1. trigonal niobium subcarbide(11$\bar{2}$0) slab (space group P$\bar{3}$m1), 7.8 Å thick layer: r2SCAN calculated bandgap 0.00 eV; vs experiment: bulk NbC0.5 (alloy, orthorhombic): band gap 0 eV (a metal, no gap)
2. tetragonal In11 La3 Pd1 (space group P4/mmm), neutral vacant La site (VLa) (12-fold site), 30-atom supercell, elemental reference states: BEEF-vdW (remark: doubtful: it includes the strain energy of another functional's geometry) formation enthalpy 2.45 eV
3. ScHf2Co4Si4 (space group C2/m), neutral Hf vacancy, 33-atom cell, from the pure elements: r2SCAN formation enthalpy 4.60 eV
4. monoclinic Ni2 Ti3 Zr2 (space group C2/m): PBEsol Debye temperature from elastic constants 310.4 K
5. Ca2PtAl3 (space group P63/mmc), neutral Pt vacancy, 36-atom cell: HSE06 density of states N(E) averaged over approximately E$_{F}$ ± 0.4 eV 0.303 states/eV per atom
6. In3AsSSe2 (space group Pmn21), Si substituting for As, 1 in 4: r²SCAN+SOC (remark: doubtful: it includes the strain energy of another functional's geometry) energy of substitution 1.68 eV
7. molybdenum(IV) oxide, film, in (111) orientation,, around 8 angstroms thick, outermost oxygen swapped out for selenium: HSE06 highest spin moment of any atom 1.412 Bohr magnetons
8. stannite Cu$_{2}$ZnGeTe$_{4}$, substitutional Ta on the Cu site (TaCu), 1/8 substitution: r2SCAN cell length a 6.083 Å, lattice constant c 12.14 Å, doped-site bond distance d$_{avg}$, averaged over the 4 nearest neighbours 2.649 Å, change in cell volume per atom 3.151 %
9. orthorhombic Al4 Cu4 In3 Sc4 Sn1 (space group Immm): PBEsol longitudinal sound velocity v$_{l}$ (polycrystalline) 5.281 km s⁻¹, speed of sound (shear waves, polycrystal) 3.063 km s⁻¹, Debye temperature from elastic constants 390.4 K
10. orthorhombic antimony tritelluride (space group Fdd2), substitutional Cd on the Sb site (CdSb), 1/12 substitution: HSE06 calculated widest band gap in the vicinity of the Fermi level 0.651 eV, calculated highest occupied to lowest unoccupied eigenvalue gap 0.000 eV; vs experiment: undoped Sb2Te3 (tetradymite, R-3m): band gap 0.3 eV (298 K)
11. monoclinic Br2 Cs1 In1(001) slab (space group C2/c), 13.3 Å thick layer: r2SCAN CBM depth below vacuum 1.78 eV
12. orthorhombic Mo1 V5 (space group Cmmm): PBEsol density of states N(E) averaged over approximately E$_{F}$ ± 0.4 eV 1.364 states/eV per atom